According to r2SCAN+rVV10, Pca2₁ HfO2 with 9.38% Sr on cation sites, compensated by vacancies on 4.69% of O sites (stress-free, one quasi-random Hf29Sr3O61 cell, single domain, axis 1 the long one and 3 along the polarization as counted from fluorite) (remark: not checked against measurements; the polar phase is strongly distorted) has a second-order elastic constant C44 of 72 GPa, a second-order elastic constant C55 of 64 GPa and a second-order elastic constant C66 of 86 GPa.